* MgPd<sub>4</sub>GaAl<sub>2</sub> (R-3m, No. 166): DFT (r2SCAN) real relative permittivity (n² − k²) at 633 nm -8.3, absorptive part ε<sub>2</sub> of the complex permittivity for 633 nm light 2.5
* K<sub>2</sub>In<sub>3</sub>Cl<sub>8</sub> (C2/m, No. 12): r²SCAN+rVV10 real relative permittivity (n² − k²) at 633 nm 3.8, absorptive part ε<sub>2</sub> of the complex permittivity for 633 nm light 0.03
* Y<sub>2</sub>Zn<sub>15</sub>Al<sub>2</sub> (R-3m, No. 166): DFT (r2SCAN) real relative permittivity (n² − k²) at 633 nm 0.35, absorptive part ε<sub>2</sub> of the complex permittivity for 633 nm light 41
* Pt2Te3Se (C2/m): r²SCAN+rVV10 real relative permittivity (n² − k²) at 633 nm -0.05, absorptive part ε<sub>2</sub> of the complex permittivity for 633 nm light 28
* La5CoAl2 (Pbam): DFT (r2SCAN) real relative permittivity (n² − k²) at 633 nm -2.4, absorptive part ε<sub>2</sub> of the complex permittivity for 633 nm light 21
* ZrTiAs<sub>2</sub> (P6<sub>3</sub>mc, No. 186): DFT (r2SCAN) real relative permittivity (n² − k²) at 633 nm -0.72, absorptive part ε<sub>2</sub> of the complex permittivity for 633 nm light 16
* BaRh<sub>2</sub>As<sub>2</sub> (C2/c, No. 15): DFT (r2SCAN) real relative permittivity (n² − k²) at 633 nm 0.28, absorptive part ε<sub>2</sub> of the complex permittivity for 633 nm light 14
* Sc3Ni3Zn (Cmcm): DFT (r2SCAN) real relative permittivity (n² − k²) at 633 nm -1.5, absorptive part ε<sub>2</sub> of the complex permittivity for 633 nm light 19